[DFT (r2SCAN)] Ba3GaSb2O9 in P-3m1: plasma frequency = 2.91 eV, rms Fermi velocity = 9.50 ×10⁵ m/s, resistivity times mean free path = 55.2 ×10⁻¹⁶ Ω m², lowest plasma frequency = 1.85 eV, highest plasma frequency = 3.31 eV, resistivity times mean free path along best axis = 42.6 ×10⁻¹⁶ Ω m²
[r²SCAN+rVV10] K3HfS3 in C2/m, No. 12: volume = 29.7 Å³/atom